First-principles data

an isolated pair of neutral Xe and Os atoms, lowest electronic state found, relative to the separate atoms by scalar-relativistic MP2 (remark: not checked against measurements) → V(r = 0.5 Å) 4358.4 eV, V(r = 0.6 Å) 2428.9 eV, V(r = 0.7 Å) 1405.0 eV, V(r = 0.8 Å) 837.1 eV, V(r = 0.9 Å) 520.6 eV, V(r = 1 Å) 332.5 eV
an isolated pair of neutral Li and Cs atoms, lowest electronic state found, relative to the separate atoms by scalar-relativistic r2SCAN (remark: not checked against measurements) → V(r = 2.4 Å) 0.883 eV, V(r = 2.6 Å) 0.419 eV, V(r = 2.8 Å) 0.066 eV, V(r = 3 Å) -0.191 eV